Formula	System	Theory	Remark	ΔE_ZPE, adsorbed reactant to TS [eV]	ZPE correction to the transition-state energy relative to the separated reactants [eV]
a-SiO₂ surface with OH coverage of 4.1 nm⁻²	etch step (*O)2SiF2 + H(g) → (*O)SiHF2 + *O• (H• breaking the Si-O back bond, from the Si side; once the site has reacted with 1 HF), at a site with one Si that starts bonded to F at 1.57, F at 1.58, O at 1.60 and O at 1.61 Å, whose 1.61 Å bond breaks, 1.45 nm² cell	r2SCAN+rVV10	one patch of a glass that a learned potential made; one site of one small amorphous model; the saddle may be that of another motion; the surface is metastable, as it has a lower form	0.13	0.18